First-principles data

We ran r²SCAN on HSE06 geometries on a sulfur substitutional on oxygen next to a tantalum substitutional on hafnium in monoclinic HfO<sub>2</sub> (charge 0, spin 1/2, on the O site with 3 Hf at a mean 2.08 Å, about C1 symmetry, nucleus: O with 1 Ta at 2.11 Å and 3 Hf at 2.15 to 2.24 Å, 2.11 Å from the atom with the most spin) (remark: in a test radical the isotropic part was over 25% off the all-electron value) and found that its isotropic ¹⁷O hyperfine constant A<sub>iso</sub> is -3.10 MHz and its anisotropic part b of the ¹⁷O hyperfine interaction (A∥ = a<sub>iso</sub> + 2b) is -3.05 MHz.
We ran DD-PBE0 on HSE06 geometries on interstitial Co in α-Al2O3 (R-3c) (charge 0, spin 1/2, about C1 symmetry, nucleus: O with 4 Al at 1.84 to 1.94 Å, 2.53 Å from the atom with the most spin) (remark: this charge is never the stable one) and found that its isotropic ¹⁷O hyperfine constant A<sub>iso</sub> is 56.1 MHz, its anisotropic part b of the ¹⁷O hyperfine interaction (A∥ = a<sub>iso</sub> + 2b) is 4.24 MHz, its electric quadrupole interaction constant eQV_zz/h of O-17 is 2.96 MHz and its net spin within the atom's Voronoi cell is -0.038 electrons.
We ran PBEsol on HSE06 geometries on a magnesium substitutional on zirconium next to an oxygen monovacancy in monoclinic O<sub>2</sub>Zr (charge -1, spin 1/2, on the O site with 3 Zr at a mean 2.09 Å, about C1 symmetry, nucleus: O with 4 Zr at 2.12 to 2.27 Å, 4.95 Å from the atom with the most spin) and found that its isotropic ¹⁷O hyperfine constant A<sub>iso</sub> is -6.38 MHz, its anisotropic part b of the ¹⁷O hyperfine interaction (A∥ = a<sub>iso</sub> + 2b) is -1.12 MHz and its net spin within the atom's Voronoi cell is 0.010 electrons.